Relaxed structures from a DFT study of an ordered monolayer of the thiol C6HF5S (R-SH → RS* + H*, R = pentafluorophenyl, H* on a surface anion) on bare Cu2O(111)

They can include metastable forms, forms that only their symmetry keeps from distorting, and reference structures, such as a clean host or a free molecule. Many lattices were held, and may come from another functional. Learned potentials proposed many of the starting structures, and made any amorphous part.

A slab (12 C, 48 Cu, 10 F, 2 H, 24 O and 2 S atoms), relaxed in rev-vdW-DF2 with the first 36 atoms held:
98
Lattice="8.9736 5.1809 0 0 10.3618 0 0 0 36" pbc="T T F"
O 0.509 6.92 1
O 6.491 6.92 1
O 3.5 12.101 1
Cu 1.951 7.784 1.627
Cu 7.934 7.784 1.627
Cu 4.942 12.965 1.627
Cu 2.124 2.662 1.716
Cu 0.387 5.258 1.687
Cu 6.369 5.258 1.687
Cu 5.116 7.843 1.716
Cu 3.378 10.439 1.687
Cu 8.107 13.024 1.716
O 0.505 3.472 2.111
O 3.496 8.653 2.111
O 6.487 13.834 2.111
Cu 3.972 4.684 2.224
Cu 0.98 9.865 2.224
Cu 6.963 9.865 2.224
O 2.842 5.576 3.472
O 8.824 5.576 3.472
O 5.833 10.757 3.472
Cu 0.05 3.676 3.914
Cu 6.032 3.676 3.914
Cu 3.041 8.857 3.914
Cu 1.334 1.229 4.211
Cu 1.334 6.399 4.158
Cu 4.325 6.41 4.211
Cu 7.316 6.399 4.158
Cu 4.325 11.579 4.158
Cu 7.316 11.591 4.211
Cu 2.772 3.872 4.253
Cu 5.763 9.053 4.253
Cu 8.754 14.234 4.253
O 2.842 2.11 4.836
O 5.833 7.291 4.836
O 8.824 12.472 4.836
O 2.712 9.059 5.739
O 5.812 3.84 5.78
O 8.706 8.989 5.758
Cu 1.233 4.686 6.481
Cu 4.303 4.689 6.495
Cu 2.743 7.347 6.524
Cu 4.212 9.886 6.539
Cu 7.228 9.879 6.508
Cu 7.287 4.714 6.573
Cu 8.711 7.28 6.573
Cu 1.263 9.904 6.602
Cu 5.76 12.494 6.554
Cu 2.719 2.117 6.685
Cu 5.731 7.238 6.686
Cu 8.812 12.536 6.683
O 2.771 5.558 7.123
O 5.727 10.749 7.233
O 8.754 5.577 7.327
O 2.609 2.057 8.539
O 5.575 7.283 8.534
O 8.82 12.657 8.516
Cu 3.969 8.356 8.647
Cu 2.886 10.509 8.607
Cu 1.101 3.079 8.835
Cu 4.128 3.068 8.845
Cu 7.155 8.242 8.768
Cu 8.673 10.834 8.823
H 0.031 0.211 8.916
Cu 2.675 6.083 8.934
Cu 7.189 13.442 8.865
Cu 5.557 5.498 8.975
Cu 1.539 8.472 8.986
Cu 5.531 10.448 9.115
O 8.601 9.127 9.435
O 5.656 3.788 9.648
O 0.336 10.086 9.758
H 0.549 0.365 10.465
S 1.892 6.957 10.729
Cu 5.593 12.539 10.652
S 5.359 10.52 11.325
F 6.614 7.792 11.477
F 3.947 5.012 11.812
C 3.119 7.244 11.964
C 7.38 8.762 12.039
C 6.938 10.089 12.029
F 2.324 9.468 12.295
C 3.963 6.222 12.418
F 0.053 1.923 12.487
C 8.608 8.389 12.572
C 7.775 11.032 12.637
C 3.139 8.454 12.669
F 7.425 12.342 12.678
C 0.446 4.17 13.168
C 0.016 5.494 13.215
C 4.814 6.4 13.503
F 1.637 3.829 13.696
F 0.783 6.425 13.822
C 3.974 8.65 13.765
F 5.631 5.406 13.907
C 4.82 7.621 14.177
F 3.983 9.829 14.419
F 5.654 7.814 15.218
